Calculated properties

We ran DFT (r2SCAN) on MgBe3Te4 [Pmn21] (temperature: 300, carriers: holes, doping: 19) and found that its AMSET-calculated p-type mobility at 300 K along the axis with the second-highest mobility is 157 cm² V⁻¹ s⁻¹, its POP share of the total hole scattering rate at 300 K (pure crystal) is 94 %, its intrinsic hole–polar-phonon scattering rate at 300 K is 21.9 per ps, its μ_h (p = 10¹⁹ cm⁻³, 300 K, AMSET) is 72 cm² V⁻¹ s⁻¹, its AMSET electrical conductivity at 300 K for a hole concentration of 10¹⁹ cm⁻³ is 116 S/cm and its AMSET best-axis power factor S²σ at optimal hole doping at 300 K is 13.2 μW/(cm K²).
We ran DFT (r2SCAN) on LiAl3SiAs2 [P3m1] (temperature: 300, carriers: holes, doping: 19) and found that its AMSET-calculated p-type mobility at 300 K along the axis with the second-highest mobility is 329 cm² V⁻¹ s⁻¹, its POP share of the total hole scattering rate at 300 K (pure crystal) is 78 %, its intrinsic hole–polar-phonon scattering rate at 300 K is 13.6 per ps, its μ_h (p = 10¹⁹ cm⁻³, 300 K, AMSET) is 113 cm² V⁻¹ s⁻¹, its AMSET electrical conductivity at 300 K for a hole concentration of 10¹⁹ cm⁻³ is 181 S/cm and its AMSET best-axis power factor S²σ at optimal hole doping at 300 K is 43.3 μW/(cm K²).
When LiAl3SnSb2 [Imm2] (temperature: 300, carriers: holes, doping: 19) is calculated with DFT (r2SCAN), the AMSET-calculated p-type mobility at 300 K along the axis with the second-highest mobility is 453 cm² V⁻¹ s⁻¹, the POP share of the total hole scattering rate at 300 K (pure crystal) is 83 %, the intrinsic hole–polar-phonon scattering rate at 300 K is 9.5 per ps, the μ_h (p = 10¹⁹ cm⁻³, 300 K, AMSET) is 253 cm² V⁻¹ s⁻¹, the AMSET electrical conductivity at 300 K for a hole concentration of 10¹⁹ cm⁻³ is 406 S/cm and the AMSET best-axis power factor S²σ at optimal hole doping at 300 K is 28.3 μW/(cm K²).
When CdSb2 [I4122] (temperature: 300, carriers: holes, doping: 19) is calculated with DFT (r2SCAN), the AMSET-calculated p-type mobility at 300 K along the axis with the second-highest mobility is 157 cm² V⁻¹ s⁻¹, the POP share of the total hole scattering rate at 300 K (pure crystal) is 98 %, the intrinsic hole–polar-phonon scattering rate at 300 K is 27.8 per ps, the μ_h (p = 10¹⁹ cm⁻³, 300 K, AMSET) is 142 cm² V⁻¹ s⁻¹, the AMSET electrical conductivity at 300 K for a hole concentration of 10¹⁹ cm⁻³ is 228 S/cm and the AMSET best-axis power factor S²σ at optimal hole doping at 300 K is 51.3 μW/(cm K²).
We ran DFT (r2SCAN) on AgMgBeAlTe4 [I-4] (temperature: 300, carriers: holes, doping: 19) and found that its AMSET-calculated p-type mobility at 300 K along the axis with the second-highest mobility is 69 cm² V⁻¹ s⁻¹, its POP share of the total hole scattering rate at 300 K (pure crystal) is 93 %, its intrinsic hole–polar-phonon scattering rate at 300 K is 32.8 per ps, its μ_h (p = 10¹⁹ cm⁻³, 300 K, AMSET) is 59 cm² V⁻¹ s⁻¹, its AMSET electrical conductivity at 300 K for a hole concentration of 10¹⁹ cm⁻³ is 95 S/cm and its AMSET best-axis power factor S²σ at optimal hole doping at 300 K is 19.9 μW/(cm K²).
When Al2HfO5 [Cmcm] (temperature: 300, carriers: holes, doping: 19) is calculated with DFT (r2SCAN), the AMSET-calculated p-type mobility at 300 K along the axis with the second-highest mobility is 10 cm² V⁻¹ s⁻¹, the POP share of the total hole scattering rate at 300 K (pure crystal) is 99 %, the intrinsic hole–polar-phonon scattering rate at 300 K is 105.9 per ps, the μ_h (p = 10¹⁹ cm⁻³, 300 K, AMSET) is 15 cm² V⁻¹ s⁻¹, the AMSET electrical conductivity at 300 K for a hole concentration of 10¹⁹ cm⁻³ is 24 S/cm and the AMSET best-axis power factor S²σ at optimal hole doping at 300 K is 11.6 μW/(cm K²).
We ran DFT (r2SCAN) on NaCaHgBi [F-43m] (temperature: 300, carriers: holes, doping: 19) and found that its AMSET-calculated p-type mobility at 300 K along the axis with the second-highest mobility is 639 cm² V⁻¹ s⁻¹, its POP share of the total hole scattering rate at 300 K (pure crystal) is 87 %, its intrinsic hole–polar-phonon scattering rate at 300 K is 17.9 per ps, its μ_h (p = 10¹⁹ cm⁻³, 300 K, AMSET) is 478 cm² V⁻¹ s⁻¹, its AMSET electrical conductivity at 300 K for a hole concentration of 10¹⁹ cm⁻³ is 774 S/cm and its hole deformation potential is 1.4 eV.